Calculated properties

r2SCAN+rVV10 predicts that F-43m BN(110) on Fd-3m C(110) (remark: this method missed its lab check) has an Ec(BN) - Ec(C) of -0.97 eV.

r2SCAN+rVV10 with HSE06 band edges predicts that cubic CdS(110) on top of tetragonal CuGaTe2(110) (remark: this method missed its lab check) has an Ec(CdS) - Ec(CuGaTe2) of -0.68 eV.

r2SCAN+rVV10 with HSE06 band edges predicts that trigonal Nd2O2Se(01-11) on top of orthorhombic AlInN2(100) [wurtzite (11-20)] (remark: 4f levels left out) has an Ev(Nd2O2Se) - Ev(AlInN2) of 0.43 eV and an Ec(Nd2O2Se) - Ec(AlInN2) of 0.90 eV.

r2SCAN with HSE06 band edges gives VSi2 on a Si(111) substrate, with segregated Mo (remark: this method failed its lab check) a φBn of 0.60 eV and a φBp of 0.52 eV.

a dielectric-dependent hybrid + spin-orbit coupling gives the Sr0.5Pb0.5Zr0.75Sn0.25O3/KNbO3 interface, strained to KNbO3 (001) an Ev(Sr0.5Pb0.5Zr0.75Sn0.25O3) - Ev(KNbO3) of 0.744 eV, a calculated energy gap of Sr0.5Pb0.5Zr0.75Sn0.25O3 of 4.035 eV and a calculated energy gap of KNbO3 of 2.889 eV.

dielectric-dependent PBE0 gives amorphous Ti0.8Ga0.2O1.9 on GaN (remark: a learned potential made the glass) a calculated dielectric film band gap (Eg) of 4.834 eV.

r2SCAN meta-GGA predicts that the crystalline W3Tc–a-Al2O3 interface (remark: a learned potential made the glass; this method failed its lab check) has an effective workfunction Φ_eff of 4.498 eV.

r2SCAN with HSE06 band edges predicts that Mo3Ga on ZnS(110) (remark: this method failed its lab check) has a φBn of 1.23 eV and a φBp of 2.13 eV.